r2SCAN+rVV10 gives Hf4ZnBi2 [I4/mmm] a net magnetic moment μ of 0.00 μB/atom. DFT-r2SCAN predicts that Ti4Sn2O9 [P321] (remark: the magnetic order is undecided) has a net magnetic moment μ of 0.01 μB/atom. DFT-r2SCAN predicts that Mn3Rh4PdAgIn3 [P4/nmm] has a net magnetic moment μ of 1.14 μB/atom. DFT-r2SCAN predicts that Cs2TiTeS2 [Cmcm] has a net magnetic moment μ of 0.00 μB/atom. DFT-r2SCAN gives ZrSb2 [P4/nmm] a net magnetic moment μ of 0.00 μB/atom. r2SCAN+rVV10 gives Bi2MoO5Cl2 [P2/c] a net magnetic moment μ of 0.00 μB/atom. DFT-r2SCAN predicts that IrPd4In5 [Cmmm] has a net magnetic moment μ of 0.00 μB/atom. DFT-HSE06 gives Mg2Au3NbO6 [C2/m] a net magnetic moment μ of 0.00 μB/atom. r2SCAN+rVV10 predicts that ThTeSe [Pnma] has a net magnetic moment μ of 0.00 μB/atom. DFT-r2SCAN gives LiAlGeSiN4 [Pc] a net magnetic moment μ of 0.00 μB/atom. r2SCAN+rVV10 gives Tb2CdTe4 [Fd-3m] (remark: 4f moments left out) a net magnetic moment μ of 0.00 μB/atom. r2SCAN+rVV10 predicts that Sc3S4 [R-3m] has a net magnetic moment μ of 0.00 μB/atom. r2SCAN+rVV10 gives Th3C4As [I-42m] a net magnetic moment μ of 0.00 μB/atom. DFT-r2SCAN gives Sc2SiO5 [P21/c] a net magnetic moment μ of 0.00 μB/atom. DFT-r2SCAN gives FeCo2As3 [Pnma] a net magnetic moment μ of 0.09 μB/atom. r2SCAN+rVV10 gives Cs7AsTe2 [Cm] a net magnetic moment μ of 0.00 μB/atom. DFT-r2SCAN gives Ca2Ti3O8 [C2/m] a net magnetic moment μ of 0.00 μB/atom. DFT-r2SCAN gives Ni2PtCu2Al5 [P4/mmm] a net magnetic moment μ of 0.00 μB/atom. DFT-r2SCAN predicts that Zr28Ti8TlIn7Pb6C20Bi6Te [Cm] has a net magnetic moment μ of 0.00 μB/atom. DFT-r2SCAN predicts that Na2GeO3 [Cc] has a net magnetic moment μ of 0.00 μB/atom. DFT-r2SCAN predicts that BaGeC [Immm] has a net magnetic moment μ of 0.00 μB/atom. HSEsol predicts that Ag15CuCd8Ge8Se32 [P1] has a net magnetic moment μ of 0.00 μB/atom. r2SCAN+rVV10 predicts that KCu9 [P-3] has a net magnetic moment μ of 0.00 μB/atom. DFT-r2SCAN predicts that CaSn3Te4 [I-43m] has a net magnetic moment μ of 0.00 μB/atom.